Computed values

Compound & Space group & Case & Functional & Remark & Result \\
\hline
rhombohedral KPt$_{2}$S$_{3}$ & R-3m, rhombohedral & - & r2SCAN & - & magnitude of the S quadrupole coupling constant 10.7 MHz; highest ν$_{NQR}$(S) 5.47 MHz \\
orthorhombic Sr$_{2}$GaTiS$_{5}$ & Cmc2$_{1}$, orthorhombic & - & r2SCAN & - & maximum local spin magnetic moment μ$_{spin}$ within a sphere 0.79 Bohr magnetons; splitting between spin-up and spin-down bands averaged over the top 1 eV of filled states 0.001 eV; avg. spin splitting (CBM to CBM + 1 eV) 0.006 eV; total energy of the lowest non-AM ordering minus that of the lowest AM ordering 0.0 meV per magnetic atom \\
monoclinic PaPuCl$_{5}$ & P2$_{1}$/m, monoclinic & - & r2SCAN+rVV10 & - & convex hull distance ΔE$_{hull}$ 46 meV per atom; E$_{coh}$ per atom 4.70 eV per atom; calculated density 5.97 g/cm³; energy of formation including the spin-orbit interaction -2.208 eV per atom \\
orthorhombic LiPaUSe$_{4}$ & Imma, orthorhombic & - & r2SCAN+rVV10 & - & Pa 6d orbital occupancy per atom 2.4; Pa 5f orbital occupancy per atom 1.8; protactinium 5f band centre (filled states only, valence band top at zero) -1.17 eV; U 6d orbital occupancy per atom 2.0; U 5f orbital occupancy per atom 3.1; uranium 5f band centre (filled states only, valence band top at zero) -0.37 eV \\
SrPt3Al5 & Cmcm & - & r2SCAN & - & cell volume per atom 18.7 Å³/atom \\
AgMgVO4 & I-4 & - & r2SCAN & - & formation energy -2.18 eV per atom \\
trigonal ordered Cs$_{1.5}$K$_{0.5}$NaBi & P3m1, trigonal & - & r2SCAN+rVV10 & - & splitting of the top two valence bands 0.00 eV \\
monoclinic Rh$_{2}$Zn & Cm, monoclinic & - & r2SCAN & metallic, and in good metals electrons carry most of the heat & ratio of bulk modulus to shear modulus 2.54; longitudinal sound velocity 5.48 km s⁻¹; shear-wave speed c$_{s}$ 2.78 km s⁻¹; average speed of sound 3.12 km s⁻¹; Θ$_{D}$ 388 K; minimum lattice contribution to the thermal conductivity 1.1 W m⁻¹ K⁻¹ \\
tetragonal ScMg$_{3}$Zn$_{4}$ & I4/mmm, tetragonal & - & r2SCAN & - & spectral width of the hyperbolic regime 0.00 eV; mean imaginary part of the interband dielectric function from 800 to 2500 nm 51 \\
cubic RuRhAl$_{2}$ & Fm-3m, cubic & - & r2SCAN & - & reflectivity at 450 nm 39 %; reflectivity at 550 nm 38 %; reflectivity at 633 nm 36 %; reflectivity at 650 nm 35 % \\
hexagonal Am(CO$_{3}$)F & P-62m, hexagonal & - & r2SCAN & - & C-site V$_{zz}$ 3.15 ×10²¹ V/m²; η$_{Q}$(C) 0.03 \\
hexagonal NdPt$_{2}$B & P6$_{2}$22, hexagonal & - & r2SCAN & - & elastic shear modulus 46.0 GPa; Young's modulus 126 GPa; ν 0.36; calculated density 13.2 g/cm³; bulk modulus 153 GPa; elastic anisotropy index Aᵁ 0.05 \\
tetragonal BaIr$_{2}$Zn$_{2}$B & P4/mmm, tetragonal & - & r2SCAN & - & unscreened Drude plasma energy 3.76 eV; lowest-energy plasmon 13.00 eV; solar absorptivity of the opaque material 56 %; T$_{lum}$ (film thickness 10 nm) 33 %; spectral width of the hyperbolic regime 0.00 eV; mean imaginary part of the interband dielectric function from 800 to 2500 nm 8.0 \\
orthorhombic FeVO$_{4}$ & Cmcm, orthorhombic & - & r2SCAN+U & - & elastic constant C$_{44}$ 68.7 GPa; elastic constant C$_{55}$ 56.5 GPa; elastic constant C$_{66}$ 51.1 GPa \\
CuScOS & R-3m & - & r2SCAN & - & formation energy -2.12 eV per atom \\
La2ScIr4Si3 & P-4m2 & 193Ir Mössbauer spectrum & r2SCAN & - & ⟨δ⟩ relative to Ir metal 0.79 mm/s \\
orthorhombic Gd$_{2}$GaSbO$_{7}$ & Imma, orthorhombic & - & r2SCAN & - & electron DOS mass m$_{de}$ 0.38 mₑ; N$_{c}$ at 300 K 5.9e+18 per cm³; energy difference from the first conduction band to the next with the same spin 0.87 eV; effective mass of holes 2.6 mₑ; hole density-of-states effective mass 5.6 mₑ; valence band effective density of states N$_{v}$ at 300 K 3.3e+20 per cm³ \\
orthorhombic MgIrAl$_{2}$ & Cmcm, orthorhombic & - & r2SCAN & - & DOS(E$_{F}$) (with SOC) 0.36 per eV per atom; atomization energy per atom with SOC 4.44 eV per atom \\
tetragonal Ta$_{2}$RuSi$_{2}$ & P4/mbm, tetragonal & - & r2SCAN & - & N(E$_{F}$) 0.15 per eV per atom \\
Mg2Pd2InGa & Pmc21 & - & r2SCAN & - & real part of the dielectric constant at a wavelength of 633 nm -9.3; optical dielectric constant (imaginary part, 633 nm) 16 \\
monoclinic CaMnF$_{5}$ & C2/c, monoclinic & - & r2SCAN+U & - & spacing between the uppermost valence band and the next one of like spin 1.52 eV \\
tetragonal Tl$_{2}$OsBr$_{6}$ & I4/mmm, tetragonal & - & r2SCAN+rVV10 & - & Bader partial charge averaged over Tl sites 0.74 e; Bader partial charge averaged over Os sites 1.13 e; Bader partial charge averaged over Br sites -0.44 e \\
tetragonal Rb$_{2}$CdCrCl$_{6}$ & I4/mmm, tetragonal & - & r2SCAN+U+rVV10 shifted to the HSE06 gap & - & zero-frequency electronic refractive index 1.82; ion-clamped dielectric constant 3.30; refractive index at 589 nm 1.96; birefringence Δn at long wavelengths 0.110; Δn at 589 nm 0.309; photon energy at which the direct absorption coefficient reaches 1 μm⁻¹ 2.35 eV \\
monoclinic NaPb$_{2}$MnF$_{11}$ & C2/m, monoclinic & - & r2SCAN+U shifted to the HSE06 gap & - & computed E$_{onset}$ − E$_{g}$ 0.30 eV; photon energy at which the direct absorption coefficient reaches 10 μm⁻¹ 2.19 eV; α$_{direct}$ at λ = 589 nm 6.4 per μm; ideal solar conversion efficiency of a 0.5 micron thick PV cell without phonon-assisted absorption 23.9 % \\
K2AuPuO6 & I4/mmm & - & r2SCAN+U & - & maximum local spin magnetic moment μ$_{spin}$ within a sphere 1.02 Bohr magnetons \\
pyrochlore Hg$_{2}$Mn$_{2}$SF$_{6}$ & - & - & r2SCAN+U & - & F 2p orbital occupancy per atom 5.8; fluorine 2p band centre (filled states only, valence band top at zero) -4.57 eV \\
BaAlSbS4 & P21/m & - & r2SCAN+rVV10 & - & Ba 5p orbital occupancy per atom 6.0; barium 5p band centre (filled states only, valence band top at zero) -12.17 eV; Al 3p orbital occupancy per atom 1.7; Sb 5s orbital occupancy per atom 1.8; antimony 5s band centre (filled states only, valence band top at zero) -7.88 eV; Sb 5p orbital occupancy per atom 2.3 \\
Gd3ReO7 & Cmcm & - & r2SCAN shifted to the HSE06 gap & - & index of refraction for a-polarized light (589 nm) 1.82; refractive index for 589 nm light polarised parallel to the b-axis 2.07; refractive index at 589 nm for light polarized along c 2.51 \\
tetragonal BaY$_{2}$PtO$_{5}$ & P4/mbm, tetragonal & - & r2SCAN & - & in-plane electron effective mass m*$_{ab}$ 2.8 mₑ; effective electron mass in the c direction 1.7 mₑ \\
La6FeBi2 & P-62m & - & r2SCAN+rVV10 & - & resistivity–mean free path product along the worst axis 34.4 ×10⁻¹⁶ Ω m² \\
Zr6Tl2H & Fm-3m & - & r2SCAN & - & imaginary part of the interband dielectric function at 3 eV 11; imaginary part of the interband dielectric function at 5 eV 6.4 \\
hexagonal Y$_{3}$Mg$_{3}$Au$_{2}$Al & P-62m, hexagonal & - & r2SCAN & - & cell volume per atom 23.0 Å³/atom \\